Simulation summary

r2SCAN with HSE06 band edges run on ZrPbO3 (space group Pbam), Cr-for-Pb substitution, at the 4g position with 4 O nearest neighbors at 2.50 Å on average (remark: a further charge may be stable; this method missed its lab check) finished: lowest stable charge state = -2 e